{"compound": "Au2Cs6IBr3", "space_group": "No. 12", "method": "r2SCAN+rVV10", "Vzz at the I nucleus [×10²¹ V/m²]": -1.11, "quadrupole asymmetry parameter for iodine": 0.73, "I quadrupolar coupling magnitude [MHz]": 18.4, "highest NQR transition frequency for I [MHz]": 5.10}
{"compound": "ordered Zr0.5Ti0.5Sb", "space_group": "No. 4", "method": "DFT-r2SCAN", "Vzz at the Zr nucleus [×10²¹ V/m²]": 2.59, "quadrupole asymmetry parameter for zirconium": 0.33, "Zr quadrupolar coupling magnitude [MHz]": 11.0, "highest NQR transition frequency for Zr [MHz]": 3.24, "Vzz at the Ti nucleus [×10²¹ V/m²]": 1.64, "quadrupole asymmetry parameter for titanium": 0.29}
{"compound": "PaBr4F", "space_group": "I4/m", "method": "r2SCAN+rVV10", "Vzz at the Pa nucleus [×10²¹ V/m²]": 1.31, "quadrupole asymmetry parameter for protactinium": 0.00, "Vzz at the Br nucleus [×10²¹ V/m²]": 8.43, "quadrupole asymmetry parameter for bromine": 0.62, "Br quadrupolar coupling magnitude [MHz]": 62.9, "highest NQR transition frequency for Br [MHz]": 33.4}
{"compound": "La2GeN", "space_group": "No. 63", "method": "DFT-r2SCAN", "Vzz at the Ge nucleus [×10²¹ V/m²]": -11.2, "quadrupole asymmetry parameter for germanium": 0.37, "Ge quadrupolar coupling magnitude [MHz]": 53.2, "highest NQR transition frequency for Ge [MHz]": 8.77, "Vzz at the N nucleus [×10²¹ V/m²]": -4.60, "quadrupole asymmetry parameter for nitrogen": 0.05}
{"compound": "ScY5", "space_group": "No. 189", "method": "DFT-r2SCAN", "Vzz at the Sc nucleus [×10²¹ V/m²]": -0.36, "quadrupole asymmetry parameter for scandium": 0.00, "Sc quadrupolar coupling magnitude [MHz]": 1.89, "highest NQR transition frequency for Sc [MHz]": 0.405}
{"compound": "CrO3", "space_group": "No. 15", "method": "r2SCAN+rVV10", "Vzz at the Cr nucleus [×10²¹ V/m²]": -2.97, "quadrupole asymmetry parameter for chromium": 0.31, "Cr quadrupolar coupling magnitude [MHz]": 10.8, "highest NQR transition frequency for Cr [MHz]": 5.48}
{"compound": "V3MgRb2F12", "space_group": "No. 12", "method": "r2SCAN+U", "Vzz at the Rb nucleus [×10²¹ V/m²]": 0.75, "quadrupole asymmetry parameter for rubidium": 0.22, "Rb quadrupolar coupling magnitude [MHz]": 2.43, "highest NQR transition frequency for Rb [MHz]": 1.22, "Vzz at the Mg nucleus [×10²¹ V/m²]": 0.59, "quadrupole asymmetry parameter for magnesium": 0.59}
{"compound": "LiIr5Be6", "space_group": "Immm", "method": "DFT-r2SCAN", "Vzz at the Li nucleus [×10²¹ V/m²]": -0.06, "quadrupole asymmetry parameter for lithium": 0.85, "Li quadrupolar coupling magnitude [MHz]": 0.061, "highest NQR transition frequency for Li [MHz]": 0.034}